| crystal | case | theory | remark | isotropic ²⁷Al HFCC [MHz] | b(²⁷Al) = (A_∥ − A_iso)/2 [MHz] |
|---|---|---|---|---|---|
| theta-Al2O3 | missing Al atom, charge 0, spin 3/2, on the Al site with 4 O at a mean 1.77 Å, about C2 symmetry, nucleus: Al with 6 O at 1.85 to 2.02 Å, 1.9 Å from the atom with the most spin, mean of 4 alike | HSE06 hybrid DFT | the ground state is unsure; the isotropic part lacks core polarization | -8.03 | 0.41 |